Simulation summary

amorphous InGaZnO4, O atom (bonded to 1 In and 2 Ga at 1.89 to 2.28 Å), defect-free, quenched sample 5 / r²SCAN with semicore states (remark: such values missed their lab check; a learned potential made the glass) / ¹⁷O NMR quadrupolar coupling parameter C_Q: 3.63 MHz